DFT results

SG4 run on Cu1 Pt1 Rh1 Ti1 (Pmmm), under 4.5 GPa pressure finished: calculated band gap = 0.00 eV
HSE run on Al2 Cu4 Ni1 Ti1 (Pmmm) finished: D(E) averaged from about 0.2 eV below to about 0.2 eV above E_F = 0.397 states/eV per atom
WC run on Co1 La1 O3 (P4/mbm) finished: net magnetization = 0.30 μB per atom; vs lab value: Co1 La1 O3 (phase not stated): saturation moment per atom = 0.12 μB (10 K, tensile-strained epitaxial film on LSAT(110), magnetization curve)
LDA run on Cu2 Mn1 Pt1 (P4/mmm), under 2.5 GPa pressure finished: μ_orb of the most magnetic element = 0.020 Bohr magnetons
GGA-PBEsol run on Al3 C2 Hf2 Ti1 (P3m1) finished: D(E) averaged from about 0.2 eV below to about 0.2 eV above E_F = 0.620 states/eV per atom
r2SCAN+rVV10 run on Hf1 Mo2 O10 Ti1 (P1̄), [001] axis strained uniaxially by +0.8% (remark: doubtful) finished: directionally averaged hole effective mass (harmonic mean) = 0.664 m_e
CAM-B3LYP run on Au1 Cs2 Cu1 I6 (I4/mmm) finished: calculated E_g (direct) = 3.902 eV
r²SCAN run on Cr3 Mn1 O8 (Cm) finished: net magnetization = 0.75 μB per atom
r²SCAN run on Ga1 Mg1 Zn1 (P6₃/mmc) finished: volume per atom = 17.4 Å^3/atom
LDA run on HfZrNbSe6 (P3m1) finished: D(E) averaged from about 0.2 eV below to about 0.2 eV above E_F = 0.889 states/eV per atom
GLLB-SC run on Se5 Ta2 (Pmmn), -2% isotropic strain within the (001) plane (remark: doubtful) finished: directionally averaged hole effective mass (harmonic mean) = 0.636 m_e
PET-OMat-S (machine-learned potential) run on Se6 Sn1 Ta1 Ti1 (P3m1) (remark: doubtful: it includes the strain energy of another functional's geometry) finished: formation energy = -0.70 eV/atom